Computed values

| Compound | Symmetry | System | Method | Remark | Result |
|---|---|---|---|---|---|
| B-Nb2O5 | C2/c | Rh substituting for Nb, 1 in 8 | DFT (r2SCAN) | - | total spin magnetic moment of the cell 2 μB; max. atomic spin moment ms 0.778 μB |
| Ca2MgZn4Ge3 | P-4m2 | In substituting for Mg, 1 in 4 | hybrid DFT (HSE06) | - | DOS within ~0.4 eV of EF 0.169 states/eV per atom |
| PtS (platinum(II) sulfide) | P42/m | sodium on the platinum site (site 1 of 3), 1 out of 16 | DFT (PBEsol) | - | substitutional energy 0.5 eV |
| YRhPdIn | F-43m | neutral palladium vacancy, supercell size: 32 atoms, reference: pure elements | hybrid DFT (HSE06) | doubtful: it includes the strain energy of another functional's geometry | defect formation energy 1.2 eV |
| LaIrZn | P-6m2 | (11-20) facet, d_slab = 6.5 Å | DFT (r2SCAN) | - | DOS within ~0.2 eV of EF 0.418 states/eV per atom |
| HgZnSSe | R3m | (11-20) facet, d_slab = 6.0 Å | DFT (r2SCAN) | - | electron affinity χ 4.2 eV |
| CrZrCN | R3m | neutral N vacancy, 28-atom cell | DFT (r2SCAN) | not the ground state | average nearest-neighbor outward relaxation at the defect site 0.060 Å; largest displacement magnitude among host-lattice atoms 0.073 Å |
| CsSnF3 | Pnma | (010) surface, 9.0 Å film | DFT (LDA) | doubtful: it includes the strain energy of another functional's geometry | surface energy γ 0.2 J m-2 |
| RuIrCuAl | P4mm | (1 1 0) facet, d_slab = 10.1 Å | DFT (PBEsol) | - | work function 4.9 eV |
| CoPd2 | Immm | - | rMS-RPBEl | - | magnetic moment per atom 0.9 μB/atom |
| Rb5Cl4I | C2/m | (1 0 0) facet, d_slab = 20.5 Å | LAK | - | computed Eg (direct) 3.737 eV |
| Sr4Ga3Ge | Pmm2 | lanthanum on the strontium site (next to 5 Ga and 2 Ge), 1 out of 16 | DFT (PBEsol) | - | DOS within ~0.4 eV of EF 0.727 states/eV per atom |